formula  space group  case  functional  QS(Au) [mm/s]  electric field gradient Vzz at Au [×10²¹ V/m²]  Au-site field-gradient asymmetry parameter
AuAg₂Pd  I4/mmm  Au-197 Moessbauer spectrometry  r²SCAN  0.82  7.75  0.00